DFT results

Q: What does PBE give for MnFe2Si2 in P4/m?
A: The density is 6.93 g/cm³, the energy above competing phases is 49 meV/atom, the cohesive energy is 4.97 eV/atom and the states at Fermi level is 0.30 per eV per atom.

Task: estimate the r²SCAN result for Cs₂AgRhCl₆ in Fm3̄m.
Answer: density 4.33 g/cm³, energy above competing phases -2 meV/atom and cohesive energy 3.19 eV/atom

Task: estimate the r²SCAN result for YAu₂ in Imma.
Answer: density 12.33 g/cm³, energy above competing phases 87 meV/atom, cohesive energy 4.49 eV/atom and states at Fermi level 0.49 per eV per atom

Task: estimate the PBE result for Pb₂SnF₆ in Cmcm.
Answer: density 6.32 g/cm³ and cohesive energy 4.10 eV/atom